Calculated properties

Within ωB97M-V//ωB97X-D3(BJ), the gas-phase dissociation TiCpCl⁺ → TiCl⁺ + Cp (remark: not checked against measurements; unsure, as CCSD(T) disagrees) is found to have an E_diss at 0 K of 4.70 eV.
the gas-phase dissociation SiHEt⁺ → SiH + C2H5⁺ was studied in ωB97M-V//ωB97X-D3(BJ) (remark: not checked against measurements), where its E_diss at 0 K equals 2.93 eV.
the gas-phase dissociation Si(SiH3)Cl3⁺ → Si(SiH3)Cl2 + Cl⁺ was studied in ωB97M-V//ωB97X-D3(BJ) (remark: not checked against measurements), where its E_diss at 0 K equals 7.90 eV.
the gas-phase dissociation MoF5(SMe)⁺ → MoF4(SMe)⁺ + F was studied in ωB97M-V//ωB97X-D3(BJ) (remark: not checked against measurements), where its E_diss at 0 K equals 2.78 eV.
Within ωB97M-V//ωB97X-D3(BJ), the gas-phase dissociation Nb(NH2)4⁻ → Nb(NH2)3⁻ + NH2 (remark: not checked against measurements; a ground state's spin is unsure; the ion is at best metastable) is found to have an E_diss at 0 K of 3.50 eV.
the breakup of free AsH2(SiH3)⁺ into the SiH3⁺ fragment ion and its neutral partner AsH2 was studied in ωB97M-V//ωB97X-D3(BJ) (remark: not checked against measurements), where its E_diss at 0 K equals 1.87 eV.
HfS⁺ → Hf⁺ + S in the gas phase was studied in ωB97M-V//ωB97X-D3(BJ) (remark: not checked against measurements; includes a large, rough spin-orbit shift; spin-contaminated; an atom's spin-orbit lowering may be too small), where its E_diss at 0 K equals 4.61 eV.
the gas-phase dissociation FNO⁺ (in loosely held pieces) → NF + O⁺ was studied in ωB97M-V//ωB97X-D3(BJ) (remark: not checked against measurements), where its E_diss at 0 K equals 7.71 eV.